BiGeTe3 (space group R-3) was studied in QSGW, where its QSGW direct band gap equals 0.74 eV.